DFT results

crystal, space group, functional, calculated absorption onset energy minus bandgap [eV], optical absorption edge at 10 μm⁻¹ (direct transitions only) [eV], α_dir(589 nm) [per μm], ideal solar conversion efficiency of a 0.5 micron thick PV cell without phonon-assisted absorption [%]
AcNiOsO6 (actinium nickel osmium oxide), P312, r2SCAN+U shifted to the HSE06 gap, 0.13, 1.51, 4.7, 28.8